Compound  Symmetry  Case  Theory  Remark  Result  measured
Ag3MnF7  Cm  (010) surface, 10.6 Å film  HSE06  -  net magnetic moment μ 0.27 μB/atom  -
monoclinic Ga3Al2As5  Cm  -  HSE06  -  theoretical largest energy gap near the Fermi level 1.717 eV; theoretical gap between the highest occupied and lowest unoccupied levels 1.717 eV  Al0.40Ga0.60As (alloy, F-43m): band gap 1.92 eV (film, 296 K, band-edge photoluminescence peak energy, composition by AES)
rhombohedral vanadium diselenide (VSe2)  R3m  two-dimensional (2D) nanosheet, 2 layers thick  rVV10  -  average DOS within approximately ±0.2 eV of the Fermi level 0.282 states/eV per atom; spin polarization ratio near the Fermi energy -73.33 %; largest local magnetic moment (spin contribution) 0.963 Bohr magnetons  -
tetragonal Cu2SeTe  I-42d  -  HSE06  -  average DOS within approximately ±0.4 eV of the Fermi level 0.576 states/eV per atom  -
monoclinic Ti4Zn2Al3Ga3  Cm  -  r²SCAN  -  theoretical electronic band gap 0.00 eV  -
monoclinic Mg2Nb2O7  C2/m  -  PBEsol  -  formation enthalpy -2.74 eV/atom  -
trigonal HfZrC  P3m1  -  PBEsol  -  elastic constant C13 56.76 GPa; elastic constant C33 242.6 GPa; elastic constant C44 26.06 GPa; Voigt-Reuss-Hill Poisson ratio ν_VRH 0.298; aggregate compressional wave velocity VP 4.750 km/s; aggregate shear-wave velocity VS 2.548 km/s  -
tetragonal CdZn3Se4  P-4m2  substitutional S impurity at the Se site (S_Se) (next to 4 Zn), substituted fraction x = 1/16  PBEsol  -  ΔE_sub -0.23 eV  -
cubic CaIrP(001) slab  P213  12.3 Å thick film  HSE06  doubtful: it includes the strain energy of another functional's geometry  specific surface energy 1.47 J/m2  -
Pd5AgZn4  P4/mmm  (101) surface, 11.4 Å film  r²SCAN+rVV10  -  specific surface energy 1.96 J/m2  -
tetragonal cesium pentafluoroaluminate (Cs2AlF5)  P4/mmm  -  HSE06  -  lattice constant a 6.635 angstrom; c lattice constant 3.855 angstrom; volumetric mass density 3.794 g/cm3; avg. NN distance rNN 2.133 angstrom; mean F NN distance 1.819 angstrom  -
tetragonal AuGeAs2  I-42d  -  r²SCAN+rVV10  -  average DOS within approximately ±0.4 eV of the Fermi level 0.399 states/eV per atom  -